Computed values

At the r2SCAN meta-GGA level, YAsS (space group No. 12) shows a density ρ of 5.21 g cm⁻³, a cohesive energy (E_coh) of 5.11 eV/atom and a density of states at the Fermi level of 0.005 per eV per atom. At the r2SCAN meta-GGA level, Li3SrMg4Pt2 (space group R-3m) shows a density ρ of 5.04 g cm⁻³, a signed distance to the hull of all other phases (positive above) of 65 meV atom⁻¹, a cohesive energy (E_coh) of 2.93 eV/atom and a density of states at the Fermi level of 0.48 per eV per atom.